LAK on r2SCAN geometries gives an O atom (bonded to 4 In; 3.87 Å from the defect) at an O vacancy (charge 0; the missing O was bonded to 4 In; nearest metals In at 1.6 Å, In at 1.9 Å, In at 2.0 Å, In at 2.7 Å and In at 3.6 Å) in a-In–Ga–Zn–O with cation ratio In:Ga:Zn = 4:1:1 (remark: such values missed their lab check; a learned potential made the glass) a ¹⁷O quadrupolar coupling constant C_Q of -1.79 MHz.
r²SCAN gives an O atom (bonded to 1 In and 2 Ga; 2.68 Å from the defect) at interstitial H (charge -1; as H on metal; nearest metals Ga at 1.5 Å, In at 2.3 Å, Ga at 2.3 Å, Ga at 3.5 Å and Ga at 3.5 Å) in amorphous indium gallium oxide with an atomic In:Ga ratio of 1:5 (remark: such values missed their lab check; a learned potential made the glass; usually not the lowest form at this charge; includes a lasting rearrangement of the glass) a ¹⁷O quadrupolar coupling constant C_Q of 4.58 MHz and an asymmetry η_Q of the quadrupole coupling tensor of 0.76.
LAK on r2SCAN geometries predicts that an O atom (bonded to 1 Ga and 3 Zn; 3.91 Å from the defect) at two interstitial H from a split H2 (charge 0; as one H on metal and a hydroxyl; the metals nearest to either H are Zn at 1.7 Å, Zn at 1.8 Å, Zn at 2.2 Å, In at 2.6 Å and In at 2.8 Å) in a-In–Ga–Zn–O with cation ratio In:Ga:Zn = 2:1:3 (remark: such values missed their lab check; a learned potential made the glass) has a ¹⁷O quadrupolar coupling constant C_Q of -1.39 MHz.
LAK on r2SCAN geometries predicts that an O atom (bonded to 1 In and 3 Zn; 3.21 Å from the defect) at an O vacancy holding one H (charge +1; as H on metal; the missing O was bonded to 2 In and 2 Zn; nearest metals Zn at 1.9 Å, In at 2.1 Å, In at 2.2 Å, Zn at 2.3 Å and Zn at 3.0 Å) in amorphous indium zinc oxide with an atomic In:Zn ratio of 1:1 (remark: such values missed their lab check; a learned potential made the glass) has a ¹⁷O quadrupolar coupling constant C_Q of 2.68 MHz.
r²SCAN gives an O atom (bonded to 1 Ga and 2 Zn; 2.90 Å from the defect) at an O vacancy (charge 0; the missing O was bonded to 2 Ga and 1 Zn; nearest metals Ga at 1.3 Å, Ga at 1.5 Å, Zn at 2.6 Å, Zn at 3.1 Å and Zn at 3.1 Å) in amorphous gallium zinc oxide with an atomic Ga:Zn ratio of 1:5 (remark: such values missed their lab check; a learned potential made the glass) a ¹⁷O quadrupolar coupling constant C_Q of 3.94 MHz and an asymmetry η_Q of the quadrupole coupling tensor of 0.62.
r²SCAN predicts that an O atom (bonded to 1 Ga and 3 Zn; 2.98 Å from the defect) at an O vacancy (charge 0; the missing O was bonded to 1 Ga and 3 Zn; nearest metals Ga at 1.4 Å, Zn at 1.7 Å, Zn at 1.7 Å, Zn at 2.3 Å and Zn at 3.3 Å) in a-In–Ga–Zn–O with cation ratio In:Ga:Zn = 1:1:2 (remark: such values missed their lab check; a learned potential made the glass) has a ¹⁷O quadrupolar coupling constant C_Q of -2.44 MHz and an asymmetry η_Q of the quadrupole coupling tensor of 0.54.
r²SCAN predicts that an O atom (bonded to 1 In and 3 Zn; to 1 In and 4 Zn without the defect; 3.40 Å from the defect) at an O vacancy with one H 3.7 Å away (charge -1; as H on metal; the missing O was bonded to 4 Zn; the metals nearest to the vacant site are Zn at 1.3 Å, Zn at 1.7 Å, Zn at 1.7 Å, Zn at 2.8 Å and In at 3.3 Å) in amorphous In-Zn oxide (In:Zn = 1:3) (remark: such values missed their lab check; a learned potential made the glass; it may ionize in a larger cell; metals trap two of the electrons, and in HSE06 such forms are almost never as stable as charge +1; includes a lasting rearrangement of the glass) has a ¹⁷O quadrupolar coupling constant C_Q of 5.22 MHz and an asymmetry η_Q of the quadrupole coupling tensor of 0.34.
HSE06 on r2SCAN geometries gives an O atom (bonded to 3 In and 1 Ga; 2.65 Å from the defect) at an O vacancy with one H 3.0 Å away (charge -1; as H on metal; the missing O was bonded to 1 In, 1 Ga and 1 Zn; the metals nearest to the vacant site are Zn at 1.6 Å, In at 2.0 Å, Ga at 2.5 Å, Zn at 3.1 Å and Zn at 3.5 Å) in a-InGaZnO4 (cooling rate 270 K/ps) (remark: such values missed their lab check; a learned potential made the glass; it may ionize in a larger cell; metals trap two of the electrons, and in HSE06 such forms are almost never as stable as charge +1; includes a lasting rearrangement of the glass) a ¹⁷O quadrupolar coupling constant C_Q of -2.96 MHz.
HSE06 on r2SCAN geometries gives an O atom (bonded to 1 In, 1 Ga and 1 Zn; 3.52 Å from the defect) at interstitial H (charge +1; as a hydroxyl; nearest metals Zn at 2.5 Å, Zn at 2.5 Å, Zn at 2.6 Å, Ga at 3.1 Å and In at 3.6 Å) in a-In–Ga–Zn–O with cation ratio In:Ga:Zn = 1:3:6 (remark: such values missed their lab check; a learned potential made the glass; includes a lasting rearrangement of the glass) a ¹⁷O quadrupolar coupling constant C_Q of 5.49 MHz.
LAK on r2SCAN geometries predicts that an O atom (bonded to 2 In and 1 Ga; 3.42 Å from the defect) at an O vacancy (charge +2; the missing O was bonded to 2 In, 1 Ga and 1 Zn; nearest metals In at 2.1 Å, Ga at 2.4 Å, In at 2.7 Å, Zn at 2.7 Å and In at 3.5 Å) in amorphous In-Ga-Zn oxide (In:Ga:Zn = 2:1:1) (remark: such values missed their lab check; a learned potential made the glass) has a ¹⁷O quadrupolar coupling constant C_Q of 4.77 MHz.
r²SCAN predicts that an O atom (bonded to 2 In and 2 Zn at 2.11 to 2.21 Å) in a-In–Ga–Zn–O with cation ratio In:Ga:Zn = 5:1:3 (pristine structure from quench run 5) (remark: such values missed their lab check; a learned potential made the glass) has a ¹⁷O quadrupolar coupling constant C_Q of 3.96 MHz and an asymmetry η_Q of the quadrupole coupling tensor of 0.25.
HSE06 on r2SCAN geometries gives an O atom (bonded to 1 In and 2 Ga; 2.35 Å from the defect) at interstitial H (charge -1; as a hydroxyl; nearest metals Zn at 2.7 Å, In at 2.7 Å, In at 3.1 Å, Zn at 3.2 Å and Ga at 3.3 Å) in a-In–Ga–Zn–O with cation ratio In:Ga:Zn = 1:4:1 (remark: such values missed their lab check; a learned potential made the glass; metals trap two of the electrons, and in HSE06 such forms are almost never as stable as charge +1) a ¹⁷O quadrupolar coupling constant C_Q of 4.87 MHz.
HSE06 on r2SCAN geometries gives an O atom (bonded to 1 In and 2 Zn; to 1 In and 3 Zn without the defect; 1.68 Å from the defect) at interstitial H (charge -1; as a hydroxyl; nearest metals Zn at 2.2 Å, Zn at 2.4 Å, Zn at 2.5 Å, In at 2.7 Å and In at 2.7 Å) in amorphous indium zinc oxide with an atomic In:Zn ratio of 1:2 (remark: such values missed their lab check; a learned potential made the glass; metals trap two of the electrons, and in HSE06 such forms are almost never as stable as charge +1; includes a lasting rearrangement of the glass) a ¹⁷O quadrupolar coupling constant C_Q of 3.39 MHz.
HSE06 on r2SCAN geometries predicts that an O atom (bonded to 2 Ga and 1 Zn; to 3 Ga and 1 Zn without the defect; 2.84 Å from the defect) at an O vacancy (charge +2; the missing O was bonded to 2 Ga and 1 Zn; nearest metals Zn at 2.1 Å, Ga at 2.1 Å, Ga at 2.5 Å, Ga at 3.1 Å and Ga at 3.7 Å) in amorphous gallium zinc oxide with an atomic Ga:Zn ratio of 1:1 (remark: such values missed their lab check; a learned potential made the glass; includes a lasting rearrangement of the glass) has a ¹⁷O quadrupolar coupling constant C_Q of -4.25 MHz.
HSE06 on r2SCAN geometries predicts that an O atom (bonded to 3 Ga at 1.87 to 1.91 Å) (the lower in coupling of 2 such) in Ga2O3 with an amorphous structure (pristine structure from quench run 7) (remark: such values missed their lab check; a learned potential made the glass) has a ¹⁷O quadrupolar coupling constant C_Q of 6.46 MHz.
HSE06 on r2SCAN geometries gives an O atom (bonded to 4 In; 2.47 Å from the defect) at an O vacancy (charge +2; the missing O was bonded to 3 In and 1 Ga; nearest metals In at 2.1 Å, Ga at 2.2 Å, In at 2.3 Å, In at 2.6 Å and Ga at 3.4 Å) in amorphous indium gallium oxide with an atomic In:Ga ratio of 1:1 (remark: such values missed their lab check; a learned potential made the glass) a ¹⁷O quadrupolar coupling constant C_Q of 3.43 MHz.
r²SCAN gives an O atom (bonded to 1 In and 2 Ga; 3.99 Å from the defect) at interstitial H (charge -1; as a hydroxyl; nearest metals Ga at 2.4 Å, Ga at 2.4 Å, In at 2.8 Å, Ga at 2.9 Å and Ga at 3.0 Å) in a-In–Ga–Zn–O with cation ratio In:Ga:Zn = 1:2:1 (remark: such values missed their lab check; a learned potential made the glass; it may ionize in a larger cell; metals trap two of the electrons, and in HSE06 such forms are almost never as stable as charge +1; includes a lasting rearrangement of the glass) a ¹⁷O quadrupolar coupling constant C_Q of 5.14 MHz and an asymmetry η_Q of the quadrupole coupling tensor of 0.34.
HSE06 on r2SCAN geometries predicts that an O atom (bonded to 2 In and 2 Ga; to 2 In and 1 Ga without the defect; 2.86 Å from the defect) at an O vacancy holding one H (charge -1; as H on metal; the missing O was bonded to 2 In, 1 Ga and 1 Zn; nearest metals Zn at 1.8 Å, Ga at 2.0 Å, In at 2.2 Å, In at 2.6 Å and In at 3.3 Å) in a-In–Ga–Zn–O with cation ratio In:Ga:Zn = 3:2:1 (remark: such values missed their lab check; a learned potential made the glass; it may ionize in a larger cell; metals trap two of the electrons, and in HSE06 such forms are almost never as stable as charge +1; includes a lasting rearrangement of the glass) has a ¹⁷O quadrupolar coupling constant C_Q of 3.22 MHz.
LAK on r2SCAN geometries predicts that an O atom (bonded to 3 Ga and 1 Zn; 2.96 Å from the defect) at an O vacancy with one H 2.6 Å away (charge -1; as H on metal; the missing O was bonded to 1 Ga and 3 Zn; the metals nearest to the vacant site are Ga at 1.5 Å, Zn at 1.7 Å, Zn at 1.8 Å, Zn at 3.0 Å and Ga at 3.3 Å) in amorphous In-Ga-Zn oxide (In:Ga:Zn = 1:3:2) (remark: such values missed their lab check; a learned potential made the glass; metals trap two of the electrons, and in HSE06 such forms are almost never as stable as charge +1) has a ¹⁷O quadrupolar coupling constant C_Q of 2.85 MHz.
HSE06 on r2SCAN geometries gives an O atom (bonded to 4 Zn at 1.97 to 2.16 Å) in amorphous In-Zn oxide (In:Zn = 1:5) (defect-free, quenched sample 4) (remark: such values missed their lab check; a learned potential made the glass) a ¹⁷O quadrupolar coupling constant C_Q of -1.85 MHz.
r²SCAN predicts that an O atom (bonded to 3 In and 1 Zn; 3.94 Å from the defect) at an O vacancy holding two H (charge 0; as two H on metals; the missing O was bonded to 2 In, 1 Ga and 1 Zn; nearest metals In at 2.0 Å, In at 2.2 Å, Ga at 2.3 Å, Zn at 2.8 Å and Ga at 3.3 Å) in a-In–Ga–Zn–O with cation ratio In:Ga:Zn = 3:1:2 (remark: such values missed their lab check; a learned potential made the glass; includes a lasting rearrangement of the glass) has a ¹⁷O quadrupolar coupling constant C_Q of 1.51 MHz and an asymmetry η_Q of the quadrupole coupling tensor of 0.24.
LAK on r2SCAN geometries predicts that an O atom (bonded to 4 In; 3.57 Å from the defect) at interstitial H (charge -1; as a hydroxyl; nearest metals In at 2.5 Å, In at 2.6 Å, In at 2.8 Å, In at 2.9 Å and In at 3.0 Å) in In2O3 with an amorphous structure (remark: such values missed their lab check; a learned potential made the glass; it may ionize in a larger cell; metals trap two of the electrons, and in HSE06 such forms are almost never as stable as charge +1; includes a lasting rearrangement of the glass) has a ¹⁷O quadrupolar coupling constant C_Q of 1.05 MHz.
r²SCAN predicts that an O atom (bonded to 2 In and 1 Ga; to 3 In and 1 Ga without the defect; 2.07 Å from the defect) at an O vacancy (charge +2; the missing O was bonded to 2 In and 2 Ga; nearest metals Ga at 2.3 Å, In at 2.4 Å, Ga at 2.4 Å, In at 2.4 Å and Ga at 3.3 Å) in amorphous In-Ga oxide (In:Ga = 1:2) (remark: such values missed their lab check; a learned potential made the glass) has a ¹⁷O quadrupolar coupling constant C_Q of 3.99 MHz and an asymmetry η_Q of the quadrupole coupling tensor of 0.64.
LAK on r2SCAN geometries predicts that an O atom (bonded to 1 In, 1 Ga and 2 Zn; 3.04 Å from the defect) at an O vacancy holding one H (charge -1; as H on metal; the missing O was bonded to 1 In, 1 Ga and 1 Zn; nearest metals In at 1.8 Å, Zn at 2.1 Å, Ga at 2.3 Å, In at 3.2 Å and In at 3.3 Å) in a-In–Ga–Zn–O with cation ratio In:Ga:Zn = 2:3:1 (remark: such values missed their lab check; a learned potential made the glass; it may ionize in a larger cell; metals trap two of the electrons, and in HSE06 such forms are almost never as stable as charge +1; includes a lasting rearrangement of the glass) has a ¹⁷O quadrupolar coupling constant C_Q of -2.43 MHz.